DFT results

ZrCo6Ga6 (Immm, orthorhombic); r2SCAN; average Bader charge of Zr 1.58 e; average Bader charge of Co -0.22 e; average Bader charge of Ga -0.04 e
Sc4GaAlO (Cmcm, orthorhombic); r2SCAN; average Bader charge of Sc 1.45 e; average Bader charge of Ga -2.18 e; average Bader charge of Al -2.08 e; average Bader charge of O -1.53 e
Zr3TiNb3N8 (R-3m); r2SCAN; average Bader charge of Zr 2.13 e; average Bader charge of Ti 1.89 e; average Bader charge of Nb 2.00 e; average Bader charge of N -1.79 e
ordered Hf0.5Zr1.5Pt (P4mm, tetragonal); r2SCAN; average Bader charge of Pt -1.84 e
Sc3Cu (Immm, orthorhombic); r2SCAN; average Bader charge of Cu -2.27 e
Cs4PbCl6 (R-3c, rhombohedral); r2SCAN+rVV10; average Bader charge of Cs 0.86 e; average Bader charge of Pb 1.27 e; average Bader charge of Cl -0.79 e
AgAu2Zn8 (Immm); r2SCAN; average Bader charge of Ag -0.38 e; average Bader charge of Au -1.01 e; average Bader charge of Zn 0.30 e
Gd3PdAl3Ge2 (P-62m, hexagonal); r2SCAN; average Bader charge of Gd 1.41 e; average Bader charge of Pd -2.66 e; average Bader charge of Al 0.82 e; average Bader charge of Ge -2.02 e